{"compound": "Hf3SiC2", "space_group": "P6_3/mmc", "system": "neutral silicon vacancy (V_Si)", "method": "r²SCAN", "M_tot(with vacancy) − M_tot(pristine) [Bohr magnetons]": 0.00}
{"compound": "Cu2CdSnTe4", "space_group": "I-42m", "system": "neutral Te vacancy", "method": "r²SCAN+rVV10", "M_tot(with vacancy) − M_tot(pristine) [Bohr magnetons]": 0.00}